monoclinic ordered Sc2Te2.5Se0.5 (space group #5) | r2SCAN | hole mass (harmonic mean over directions): 0.221 m_e | energy of mixing from Sc2Se3 and Sc2Te3 in the R-3c structure: 14.07 meV/atom